crystal	symmetry	case	method	remark	result
α-quartz SiO2	P3221	B on Si's site next to interstitial H, net spin 1 μB at charge -1 and 0 μB at charge -2	HISS	one charge is never the lowest (negative U); it has rearranged away from the named sites; the pair isn't bound at some charges; one vibration describes it poorly; such barriers missed their lab check, and real ones can be far lower	classical electron-capture energy barrier from the crossing of the configuration-coordinate curves, initial charge -1 0.02 eV; Marcus-theory energy barrier to electron capture, initial charge -1 0.01 eV; Marcus-theory energy barrier to hole capture, initial charge -2 0.99 eV
silicon-I	-	substitutional gold atom adjacent to a substitutional indium atom (AuSi–InSi), spin state with total moment 1 μB for defect charge -1 and 0 μB for defect charge -2	HISS	from an extrapolated curve; such barriers missed their lab check, and real ones can be far lower	E_b,p (classical, CC diagram, q = -2 before capture) 2.37 eV
3C-SiC	F-43m	Ni on Si's site, net spin 1 μB at charge +1 and 2 μB at charge 0	HSE06 hybrid DFT	from an extrapolated curve; such barriers missed their lab check, and real ones can be far lower	classical electron-capture energy barrier from the crossing of the configuration-coordinate curves, initial charge +1 1.68 eV; E_b,p (classical, CC diagram, q = 0 before capture) 0.07 eV
InGaZnO4	P2/m	S on O's site, with its cations ordered, on the O site with 1 Ga + 3 In neighbours at a mean 2.15 Å, net spin 1 μB at charge +1 and 0 μB at charge 0, in a metastable form at charge +1	HSE06 hybrid DFT	one charge is never the lowest (negative U); such barriers missed their lab check, and real ones can be far lower	classical electron-capture energy barrier from the crossing of the configuration-coordinate curves, initial charge +1 0.38 eV
monoclinic HfO2	P21/c	interstitial B, net spin 0 μB at charge -1 and 1 μB at charge -2	HSE06 hybrid DFT	one charge is never the lowest (negative U); such barriers missed their lab check, and real ones can be far lower	classical electron-capture energy barrier from the crossing of the configuration-coordinate curves, initial charge -1 0.13 eV
beta-silicon nitride	-	interstitial carbon (C_i), M_tot = 1 μ_B at q = +1, M_tot = 2 μ_B at q = 0, metastable state at q = 0	r2SCAN meta-GGA	from an extrapolated curve; such barriers missed their lab check, and real ones can be far lower	classical electron-capture energy barrier from the crossing of the configuration-coordinate curves, initial charge +1 0.01 eV
sinoite (disilicon dinitride oxide)	-	tin-for-silicon substitution (SnSi), spin state with total moment 0 μB for defect charge 0 and 1 μB for defect charge -1	HSE06 hybrid DFT	one charge is never the lowest (negative U); such barriers missed their lab check, and real ones can be far lower	classical electron-capture energy barrier from the crossing of the configuration-coordinate curves, initial charge 0 0.00 eV; Marcus-theory energy barrier to electron capture, initial charge 0 0.00 eV; Marcus-theory energy barrier to hole capture, initial charge -1 1.77 eV
hexagonal gallium(III) nitride	-	ruthenium-for-gallium substitution (RuGa), spin state with total moment 0 μB for defect charge +1 and 1 μB for defect charge 0	HSE06 hybrid DFT	from an extrapolated curve; such barriers missed their lab check, and real ones can be far lower	classical electron-capture energy barrier from the crossing of the configuration-coordinate curves, initial charge +1 0.01 eV
monoclinic zirconium dioxide	P2_1/c	silicon-for-zirconium substitution (SiZr), M_tot = 1 μ_B at q = +1, M_tot = 0 μ_B at q = 0, metastable state at q = 0	r2SCAN meta-GGA	it has rearranged away from the named sites; the host also self-traps holes; from an extrapolated curve; such barriers missed their lab check, and real ones can be far lower	E_b,p (classical, CC diagram, q = 0 before capture) 0.12 eV; Marcus-theory energy barrier to hole capture, initial charge 0 0.15 eV
cubic indium(III) phosphide	F-43m	gold-for-indium substitution (AuIn), spin state with total moment 3 μB for defect charge +1 and 2 μB for defect charge 0	r2SCAN meta-GGA	the spin is unsure; a lower electronic state was found; one charge would lose its carrier to a band; from an extrapolated curve; such barriers missed their lab check, and real ones can be far lower	classical electron-capture energy barrier from the crossing of the configuration-coordinate curves, initial charge +1 1.71 eV
β-Ga2O3	C2/m	interstitial N, net spin 1 μB at charge +4 and 0 μB at charge +3	HISS	the same atoms are lower as another defect; the host also self-traps holes; such barriers missed their lab check, and real ones can be far lower	E_b,p (classical, CC diagram, q = +3 before capture) 0.11 eV; Marcus-theory energy barrier to hole capture, initial charge +3 0.11 eV
2H-aluminum nitride	-	germanium-for-aluminum substitution (GeAl), spin state with total moment 1 μB for defect charge 0 and 0 μB for defect charge -1	HISS	one charge is never the lowest (negative U); one vibration describes it poorly; such barriers missed their lab check, and real ones can be far lower	classical electron-capture energy barrier from the crossing of the configuration-coordinate curves, initial charge 0 0.02 eV; Marcus-theory energy barrier to electron capture, initial charge 0 0.00 eV; Marcus-theory energy barrier to hole capture, initial charge -1 1.32 eV